First-principles data

When a RuIr3(111) slab (space group I4/mmm) is calculated with r2SCAN, the WF is 5.02 eV.